DFT results

## InPSeS$_{3}$ (P1)
r²SCAN results
powder d$_{eff}$: 32.3 pm/V
largest second-harmonic generation d coefficient for all-parallel polarisations: 54.6 pm/V
Miller coefficient: 0.326 pm/V

## Ta$_{4}$C$_{3}$ (R3m)
r²SCAN results
electron–phonon coupling constant λ: 0.29
relative contribution of the three lowest phonon branches to λ: 20 %
critical temperature for superconductivity: 0.00 K
T$_{c}$ (anisotropic): 0.00 K
electronic specific heat coefficient γ including electron-phonon enhancement: 3.8 mJ/(K² mol of formula units)
sum of the spin-up and spin-down DOS at the Fermi energy: 0.18 per eV per atom

## Zn4P6ON12 (I-43m)
r²SCAN results
constant-volume specific heat capacity at 298 K: 0.535 J/g·K

## ZnPdPt$_{2}$O$_{6}$ (Cmmm)
r²SCAN results
vib. free energy (50 K): 73 meV/atom
vib. free energy (100 K): 71 meV/atom
vib. free energy (200 K): 63 meV/atom
vib. free energy (298 K): 47 meV/atom
vib. free energy (600 K): -34 meV/atom
vib. free energy (1000 K): -197 meV/atom

## ZrRhAs (F$\bar{4}$3m)
r²SCAN results
average phonon frequency of the Zr atoms: 188 cm⁻¹
average phonon frequency of the Rh atoms: 165 cm⁻¹
average phonon frequency of the As atoms: 178 cm⁻¹

## Zn$_{4}$InGaO$_{7}$ (P6$_{3}$/mmc)
r²SCAN results
linear strain along a (%) per 1% increase in volume: 0.34
per cent change in c-axis length for a unit-cell volume change of 1 per cent: 0.33

## LiDyS2 (R-3m), holes
r2SCAN + spin-orbit coupling results
Seebeck coefficient at 300 K and a carrier concentration of 1e+18 cm⁻³: 574 uV/K
Seebeck coefficient at 300 K and a carrier concentration of 1e+19 cm⁻³: 376 uV/K
Seebeck coefficient at 300 K and a carrier concentration of 1e+20 cm⁻³: 179 uV/K
Seebeck coefficient at 300 K and a carrier concentration of 1e+21 cm⁻³: 53 uV/K

## ZnCr$_{5}$S$_{8}$ (I$\bar{4}$m2)
r²SCAN results
average on-site harmonic force constant for zinc: 99 N/m
average on-site harmonic force constant for chromium: 180 N/m
average on-site harmonic force constant for sulfur: 151 N/m

## SrPtIrO$_{6}$ (P312), temperature: 300 K
r²SCAN results
upper cut-off frequency enclosing 50% of the integrated spectral thermal conductivity κ(ω) for 100 nm grains: 74 cm⁻¹
upper cut-off frequency enclosing 90% of the integrated spectral thermal conductivity κ(ω) for 100 nm grains: 193 cm⁻¹

## FeAsP (P2$_{1}$/c), temperature: 300 K
r²SCAN results
median phonon mean free path for heat conduction: 88 nm
median v$_{g}$ of heat-carrying phonons: 3.9 km s⁻¹
median lifetime of heat-carrying phonons: 21 ps

## BaLa$_{2}$Ti$_{3}$O$_{10}$ (Cmcm), positive charge carriers (holes)
r2SCAN + spin-orbit coupling results
maximum power factor per unit relaxation time (PF/τ) at 300 K: 15 ×10¹⁰ W/(m K² s)
maximum power factor per unit relaxation time (PF/τ) at 600 K: 23 ×10¹⁰ W/(m K² s)
maximum power factor per unit relaxation time (PF/τ) at 900 K: 27 ×10¹⁰ W/(m K² s)

## MgHfN$_{2}$ (I4$_{1}$/amd)
HSE06 + spin-orbit coupling results
thermoelectric power of the undoped crystal at 900 K: -435 uV/K

## SrAu$_{2}$(SO$_{4}$)$_{4}$ (Fddd)
r²SCAN results
static dielectric constant ε$_{0}$: 5.6

## Ba$_{4}$PtTi$_{2}$O$_{10}$ (Cmce), temperature: 300 K
r²SCAN results
a-axis κ$_{ph}$ within one 100 nm crystallite: 2.0 W m-1 K-1
intragranular κ$_{lat}$ along the b axis (grain size 100 nm): 1.2 W m-1 K-1
κ$_{L}$ ∥ c (within one 100 nm grain): 1.7 W m-1 K-1

## TlLuTe$_{2}$ (R$\bar{3}$m), electrons in the conduction band
HSE06 + spin-orbit coupling results
Seebeck coefficient at 900 K and a carrier concentration of 1e+18 cm⁻³: -368 uV/K
Seebeck coefficient at 900 K and a carrier concentration of 1e+19 cm⁻³: -514 uV/K
Seebeck coefficient at 900 K and a carrier concentration of 1e+20 cm⁻³: -324 uV/K
Seebeck coefficient at 900 K and a carrier concentration of 1e+21 cm⁻³: -142 uV/K

## Sr-Zn-Bi compound SrZnBi₂ (I4/mmm)
PBEsol + spin-orbit coupling results
plasma energy ħω_p: 1.7 eV
⟨v_F²⟩^(1/2): 0.35 ×10⁶ m/s
sum of the spin-up and spin-down DOS at the Fermi energy: 0.26 per eV per atom
electron–phonon coupling constant λ: 0.40
λ$_{tr}$: 0.42
phonon energy at which the cumulative transport electron-phonon coupling reaches half its total: 6.9 meV

## NdCuW2O8 (P-1)
r2SCAN + spin-orbit coupling results
remark: The undoped crystal's own electrons and holes change the coefficient by 10 μV/K or more up to 10¹⁸ per cm³ at 900 K, and the second set's often at heavier doping and lower temperature too. Those values hang on the gap, and on giving electrons and holes the same relaxation time. r2SCAN usually makes a gap too narrow. In the DFT code and without spin-orbit coupling, HSE06 gives these bands a gap of 2.52 eV
number density of carriers of each sign without doping at 900 K: 1.1e+17 cm^-3

## Sn4GeTe4Se (R3m)
r2SCAN + spin-orbit coupling results
remark: The undoped crystal's own electrons and holes change the coefficient by 10 μV/K or more up to 10¹⁸ per cm³ at 300 K, up to 10¹⁹ at 600 K and up to 10²⁰ at 900 K, and the second set's often at heavier doping and lower temperature too. Those values, of which some even have their sign reversed, hang on the gap, and on giving electrons and holes the same relaxation time. r2SCAN usually makes a gap too narrow. HSE06 gives these bands a gap of 0.17 eV
σ/τ (undoped, 300 K): 0.24 ×10¹⁸ per Ω m s
σ/τ (undoped, 600 K): 1.6 ×10¹⁸ per Ω m s
σ/τ (undoped, 900 K): 4.5 ×10¹⁸ per Ω m s

## La$_{3}$Si$_{3}$Cl$_{2}$ (C2/m), positive charge carriers (holes)
HSE06 + spin-orbit coupling results
Seebeck coefficient at 600 K and a carrier concentration of 1e+18 cm⁻³: -12 uV/K
Seebeck coefficient at 600 K and a carrier concentration of 1e+19 cm⁻³: -12 uV/K
Seebeck coefficient at 600 K and a carrier concentration of 1e+20 cm⁻³: -12 uV/K
Seebeck coefficient at 600 K and a carrier concentration of 1e+21 cm⁻³: -23 uV/K

## BaAg$_{2}$ZnF$_{8}$ (P$\bar{1}$), temperature: 300 K
r²SCAN results
median phonon mean free path for heat conduction: 12 nm
median v$_{g}$ of heat-carrying phonons: 1.9 km s⁻¹
median lifetime of heat-carrying phonons: 5.5 ps

## Ba4PdO6 (R-3c), holes
r2SCAN + spin-orbit coupling results
Seebeck coefficient at 600 K and a carrier concentration of 1e+18 cm⁻³: 642 uV/K
Seebeck coefficient at 600 K and a carrier concentration of 1e+19 cm⁻³: 444 uV/K
Seebeck coefficient at 600 K and a carrier concentration of 1e+20 cm⁻³: 253 uV/K
Seebeck coefficient at 600 K and a carrier concentration of 1e+21 cm⁻³: 105 uV/K

## L10 MnIr (P4/mmm)
r²SCAN results
rms atomic displacement of manganese per Cartesian direction at 298 K: 0.059 Å
rms atomic displacement of iridium per Cartesian direction at 298 K: 0.054 Å

## NiCoMnF$_{6}$ (P4$_{2}$nm)
r2SCAN+U and HSE06 results
remark: signs depend on the cell's orientation
piezoelectric charge coefficient d15: -0.4 pC/N
piezoelectric charge coefficient d31: -0.1 pC/N
piezoelectric charge coefficient d33: 0.1 pC/N

## ordered In$_{1.5}$Ga$_{0.5}$O$_{3}$ (R$\bar{3}$)
r²SCAN results
average phonon frequency of the In atoms: 176 cm⁻¹
average phonon frequency of the Ga atoms: 232 cm⁻¹
average phonon frequency of the O atoms: 439 cm⁻¹